{"compound": "hydroxylated (101) face of α-cristobalite SiO2 with 4.9 OH nm⁻² present as single silanols", "system": "band of the Si-O stretch of O bonded to Hf and Si (mixed with the Hf-O stretch of O bonded to Hf and Si; one mode per cell) at the reacting site before the step Hf-O-H* + ZrCl4 → Hf-O-ZrCl3* + HCl (earlier: HfCl4 binds at O-H and loses Cl as HCl, then H2O replaces the grafted group's Cl with OH, releasing HCl (three times)), cell area 1.6 nm²", "method": "rev-vdW-DF2", "remark": "not checked against measurements", "IR band intensity per simulation cell (electric field along the surface normal) [km/mol]": 470}
{"compound": "MgCl2 layer stacked antiparallel on ZrS2 in the AbC CbA configuration", "system": "stacking sequence read from the bottom up, capital letters denote anions, lattice-matched by strain", "method": "HSE06-D3(BJ) on r2SCAN+rVV10 geometries", "remark": "not checked against measurements", "potential step (top vacuum minus bottom vacuum) [mV]": 71.7}
{"compound": "diffusion of the interstitial N along the coincidence interface of IrAl(110) with O-terminated α-quartz SiO2(0001)", "system": "matched at 10:6 surface cells, rotated by 0°, SiO2 strained by 1.4% and -0.6%", "method": "r²SCAN", "remark": "this method missed its lab check; an idealized interface", "[001] migration barrier [eV]": 2.21, "[1-10] migration barrier [eV]": 2.08, "migration barrier along the easiest direction, referenced to bulk [eV]": 1.60, "migration barrier in the easiest direction minus the bulk's, plus the segregation energy [eV]": -1.96}
{"compound": "a single W adatom on two layers of pseudomorphic Cu on Ir(111)", "method": "r2SCAN+rVV10", "remark": "this method missed its lab check on metal adatoms; functionals disagree on its spin; the added element's arrangement is assumed; one such structure, met by chance", "Ead from the free atom, after surface incorporation or rearrangement [eV]": -5.227}
{"compound": "monoclinic hafnia", "system": "Nb-Ca pair (NbHf–CaHf), charge 0, spin 1/2, about C1 symmetry, nucleus: Hf with 7 O at 2.04 to 2.20 Å, 2.09 Å from the atom with the most spin", "method": "HSE06", "remark": "this charge is never the stable one", "spin density integrated over the atom's Voronoi cell [electrons]": -0.017, "atomic s spin population ρs (PAW sphere) [electrons]": -0.001, "integrated p spin density inside the atomic PAW sphere [electrons]": -0.001, "d-projected spin magnetization within the atom's PAW sphere [electrons]": -0.018}
{"compound": "HfO2 in the tetragonal P42/nmc phase with 3.12% lanthanum and 3.12% vanadium substitution on the cation sublattice", "system": "stress-free, Hf30LaVO64 SQS supercell, one configuration", "method": "r2SCAN+rVV10", "remark": "the tetragonal cell is distorted, and is tetragonal only on average", "CN_eff(O)": 3.1, "mean bond length at O sites [Å]": 2.109}
{"compound": "bare Ge(100), with buckled dimers (p(2×2))", "system": "F atom (in F4W; bonded to W; F-W 1.93 Å; one of 2 alike) of the adsorbed product of the step WF5* → WF4* + F* (earlier: WF6 dissociates at its bond to F), coverage 0.78 per nm²", "method": "PBEsol ΔSCF on r2SCAN+rVV10 geometries", "remark": "not checked against measurements; the product may have lower forms; less sure, as electrons probably drifted into a level that the hole pulls down", "ΔBE(F 1s) vs. F bonded to W in WF6(g) [eV]": -4.69}
{"compound": "4H-SiC", "space_group": "P63mc", "system": "interstitial Si, 4H polytype, charge +1, spin 1/2, about C1 symmetry, nucleus: C with 5 Si at 1.84 to 2.05 Å, 2.02 Å from the atom with the most spin", "method": "PBEsol on HSE06 geometries", "remark": "this charge is never the stable one; probably depends on the cell's size; sensitive to the k-mesh", "carbon-13 contact hyperfine coupling [MHz]": 59.3, "dipolar ¹³C hyperfine coupling constant T (A∥ = a_iso + 2T) [MHz]": -0.49, "spin density integrated over the atom's Voronoi cell [electrons]": 0.016}